Formula & Symmetry & Case & Theory & Remark & Result & measured \\
\hline
Zr2AlSi2 & Immm & - & PET-OMAD-S (machine-learned potential) & - & formation energy from the elements -0.81 eV per atom & - \\
(10$\bar{1}$0)-oriented ordered Zr$_{0.5}$Ti$_{0.5}$N surface & P$\bar{3}$m1 & 3.6 Å film & r2SCAN & - & calculated band gap 0.00 eV & - \\
Ta2AlC MAX phase & P63/mmc & (10-10) surface, 10.6 Å film & HSEsol+SOC & - & calculated band gap 0.00 eV & bulk Ta2AlC (211 MAX phase, P63/mmc): band gap 0 eV (a metal, no gap) \\
Ta4Mo5 & I4/mmm & (110) surface, 20.3 Å film & r²SCAN+SOC & - & WF 4.71 eV & - \\
V5MnRu4 & P4/mmm & - & HSE06 & - & density of states N(E) averaged over approximately E$_{F}$ ± 0.2 eV 0.959 states/eV per atom & - \\
(110)-oriented Mo$_{3}$Cr$_{4}$ surface & I4/mmm & 8.4 Å film & HISS & - & density of states N(E) averaged over approximately E$_{F}$ ± 0.2 eV 0.566 states/eV per atom & - \\
Co8Cu & I4/mmm & - & v2-sregTM & - & density of states N(E) averaged over approximately E$_{F}$ ± 0.4 eV 0.907 states/eV per atom; spin polarisation in the vicinity of the Fermi level -68.22 %; highest spin magnetic moment among all atomic sites 1.766 μB & - \\
V$_{9}$Cu & Cmmm & - & PBEsol & - & density of states N(E) averaged over approximately E$_{F}$ ± 0.2 eV 1.393 states/eV per atom & - \\
LaCu$_{4}$Ga$_{6}$ & P$\bar{6}$m2 & Ga-site Cd (CdGa) (12-fold site), 1 in 18 & r2SCAN & - & substitution energy E$_{sub}$ 0.33 eV & - \\
CdSnPSb & I2$_{1}$2$_{1}$2$_{1}$ & Sn-site vanadium, 1 in 8 & HSE06 & doubtful: the moment doesn't fit the electron count, so bands are partly filled on this k-mesh & calculated widest band gap in the vicinity of the Fermi level 0.488 eV; calculated energy gap between occupied and unoccupied states 0.000 eV; total spin magnetic moment of the cell 1.25 μB; highest spin magnetic moment among all atomic sites 1.986 μB & - \\
Hf$_{2}$ZrTiS$_{8}$ & Pm & isolated sheet, 2 layers & rev-vdW-DF2 & - & IP 6.36 eV & - \\
Nb2CN & P-6m2 & - & r²SCAN+D3(BJ)-ATM & - & density of states N(E) averaged over approximately E$_{F}$ ± 0.4 eV 0.472 states/eV per atom & - \\